Calculated properties

With BEEF-vdW, we obtain for SiSe [P63mc] a total energy with respect to the Cmc21 structure of 565.9 meV atom⁻¹.
Calculations on HBr [I4mm] with r²SCAN+D3(BJ) yield a total energy with respect to the Cmc21 structure of 33.41 meV atom⁻¹.
Calculations on MoP₂ [C2/m, #12] with RPA@r²SCAN yield a total energy with respect to the Cmc21 structure of 46.23 meV atom⁻¹.